Simulation summary

compound  symmetry  experimental value  functional  remark  LO phonon at Γ [cm⁻¹]
cubic spinel cadmium chromite  -  -  PBE+U  the highest of several  636
scheelite-type calcium molybdate  -  -  B3LYP  the highest of several in any direction  922
2H-tin disulfide  -  -  r²SCANh  the highest of several in any direction  364
sodium trititanate  P2<sub>1</sub>/m, #11  -  r²SCAN+D3  the highest of several in any direction  966
chalcopyrite silver gallium sulfide  I-42d, #122  -  r²SCANh  the highest of several in any direction  397
rubidium chlorate  R3m, #160  -  r²SCANh  the highest of several in any direction  1053
rock-salt niobium carbide  Fm-3m, #225  -  AM05  the same as its TO mode, since it is a metal in this method  545
tarapacaite (potassium chromate)  -  -  r²SCAN0  the highest of several in any direction  1039
chalcostibite copper antimony disulfide  -  -  RPBE  the highest of several in any direction  318
double perovskite Ba2MgWO6  Fm-3m  -  r²SCAN+D3  the highest of several  711
rock-salt lanthanum monosulfide  Fm-3m, #225  -  r²SCAN0  the same as its TO mode, since it is a metal in this method  267
rock-salt europium sulfide  Fm-3m, #225  zone-centre LO phonon 33 meV, or 266 cm⁻¹ (approximate value)  rev-vdW-DF2  the same as its TO mode, since it is a metal in this method  213
orthorhombic yttrium orthoferrite  Pnma, #62  -  PBE+U  the highest of several in any direction  608
corundum-type Mg<sub>4</sub>O<sub>9</sub>Ta<sub>2</sub>  -  -  r²SCAN+D3  the highest of several in any direction  815
α-molybdenum trioxide  Pnma, #62  -  BLYP  it relaxed far from the starting structure; the highest of several in any direction  1004
lithium trivanadate  P2<sub>1</sub>/m, #11  -  HSEsol  the highest of several in any direction  1124